We ran HSE06-D3(BJ)//r²SCAN+rVV10 on the reaction GeCl4(g) + H* → GeCl3* + HCl(g) (exchange with a surface group; the two bonds swap partners) at a surface Ge atom on hydrogen-passivated germanium (110) surface (in-plane supercell area 1.36 nm²) (remark: not checked against measurements) and found that its E_ads of the unreacted molecule (negative = bound) is -0.44 eV, its energy change on going from the separated reactants to the separated products is -0.42 eV, its ΔE_rxn from the separated reactants to the adsorbed products, prior to desorption is -0.69 eV and its product desorption energy is 0.27 eV.
When the etch step (*Si)2(*SiBr)SiBr + H(g) → (*Si)(*SiBr)SiHBr + *Si• (H• breaking the Si-Si back bond) on Si(100)-(2×1) passivated with one Br per dimer atom (two per dimer) (1.18 nm² slab cell) is calculated with r²SCAN+rVV10 (remark: not checked against measurements), the adsorption energy E_ads prior to reaction, with negative values for exothermic adsorption is -0.09 eV and the ΔE from the separated reactants to the product is -0.80 eV.
When the etch step F2(g) → F (on a further H) + F (on a further N), with the surface's N-H parted, which frees HF (the first reaction of F2 near the Si-N back bond of (*N)3SiF) on Si3N4 (amorphous, surface F: 4.3 nm⁻², surface NH: 4.3 nm⁻²) (near the site: one N that starts bonded to Si at 1.74, Si at 1.77 and Si at 1.79 Å, 1.16 nm² cell) is calculated with r²SCAN+rVV10 (remark: not checked against measurements; one patch of a glass that a learned potential made; one site of one small amorphous model; the surface is metastable, as it has a lower form), the adsorption energy ΔE_ads of the unreacted species (more negative = more strongly bound) is -0.31 eV.
When the etch step (*O)3SiBr + HF(g) → (*O)3SiF + HBr(g) (HF replacing Br) on α-cristobalite SiO2(101) surface with 4.9 single silanols/nm² (A_cell = 1.63 nm²) is calculated with HSE06-D3(BJ)//r²SCAN+rVV10 with a CCSD(T) cluster correction (remark: not checked against measurements), the adsorption energy ΔE_ads of the unreacted species (more negative = more strongly bound) is -0.56 eV.
We ran r²SCAN+rVV10 on the reaction O-H* + SiH(NMe2)3 → O-SiH(NMe2)2* + HNMe2 (first ligand exchange) on hydroxylated m-HfO2(001) with 7.6 bridging OH per nm² (A_cell = 1.06 nm²) (remark: not checked against measurements) and found that its binding energy of the reactant to the surface (negative if bound) is -1.14 eV, its final-state energy with the by-product desorbed, referenced to the isolated reactants is 0.21 eV, its ΔE from infinitely separated reactants to infinitely separated products for the best of the sites tested is -1.42 eV, its energy of the adsorbed products relative to the separated reactants, prior to desorption is -1.12 eV and its gaseous product desorption energy is 1.33 eV.
We ran r²SCAN+rVV10 on the etch step *GaF + HCl(g) → *GaF-Cl + H (on 1 N) (HCl splitting its H-Cl bond) on (10-10) face of GaN with one F adsorbed on each topmost Ga site and one H on each topmost N site (A_cell = 0.99 nm²) (remark: not checked against measurements) and found that its adsorption energy ΔE_ads of the unreacted species (more negative = more strongly bound) is -0.48 eV and its reaction energy ΔEr (product relative to isolated reactants) is 0.18 eV.